BaIrGa₂ (P6₃/mmc, #194), Pb dopant on a Ga site (Pb(Ga)), 1 in 16
functional: optB88-vdW
density of states within about 0.4 eV of the Fermi level: 0.661 states/eV per atom

WB (C2/c, #15), Se dopant on a B site (Se(B)), 1 in 14
functional: r²SCAN+SOC
density of states within about 0.4 eV of the Fermi level: 0.362 states/eV per atom

Sc4Te4Se (C2/m), P substituting for Te (5-fold site), 1 in 12
functional: SOGGA
density of states within about 0.4 eV of the Fermi level: 0.437 states/eV per atom

Ta3Nb2N5 (P-6m2), C substituting for N (next to 6 Nb), 6.67% C
functional: OFR2
density of states within about 0.4 eV of the Fermi level: 0.218 states/eV per atom

Nb₈Fe₂PdSb₄ (C2, #5)
functional: mTASK
density of states within about 0.4 eV of the Fermi level: 0.628 states/eV per atom

Sr₂PdNi₃Sn₄ (P4̄m2, #115)
functional: HSE03
density of states within about 0.4 eV of the Fermi level: 0.485 states/eV per atom

Ni₆PtGe₄ (P3m1, #156)
functional: HISS
density of states within about 0.4 eV of the Fermi level: 0.288 states/eV per atom

B₅N₄As (I4̄m2, #119)
functional: SG4
density of states within about 0.4 eV of the Fermi level: 0.073 states/eV per atom

CaMg14Zr (P-6m2), neutral Mg vacancy (next to 1 Ca, 10 Mg and 1 Zr), 32-atom cell
functional: LDA
remark: doubtful
density of states within about 0.4 eV of the Fermi level: 0.536 states/eV per atom

La₃SnO (R3̄m, #166)
functional: TM
density of states within about 0.4 eV of the Fermi level: 0.915 states/eV per atom

Sc4Si3 (I-43d), neutral B interstitial, 28-atom cell
functional: rev-vdW-DF2
density of states within about 0.4 eV of the Fermi level: 0.516 states/eV per atom

PtAu₃ (Pmm2, #25), Co dopant on a Pt site (Co(Pt)), 1 in 8
functional: PBEsol
density of states within about 0.4 eV of the Fermi level: 0.523 states/eV per atom
spin polarisation near the Fermi level: -22.55 %
net spin moment of the cell: 2.111 μB
largest spin moment on one atom: 1.955 μB